DFT results

When Cl migration along the Σ5 (210)[001] symmetric tilt grain boundary in fcc Cu is calculated with DFT (r2SCAN) (remark: this method missed its lab check), the E_m of the substitutional Cl–Cu vacancy pair along [001] is 1.00 eV, the E_m of the substitutional Cl–Cu vacancy pair along [1-20] is 1.34 eV and the activation energy for migration of the Cl interstitial or interstitialcy along [001] is 0.79 eV.
When an In atom (bonded to 6 O; 2.91 Å from the defect) at interstitial H (charge -1; as H on metal; nearest metals Ga at 1.5 Å, Ga at 2.6 Å, Ga at 2.6 Å, In at 2.9 Å and Zn at 3.2 Å) in amorphous mixed oxide of indium, gallium and zinc in the atomic proportions 1:4:1 is calculated with LAK on r2SCAN geometries (remark: such values missed their lab check, which had only other elements; a learned potential made the glass; usually not the lowest form at this charge; includes a lasting rearrangement of the glass), the nuclear quadrupole interaction constant C_Q(¹¹⁵In) is -131 MHz.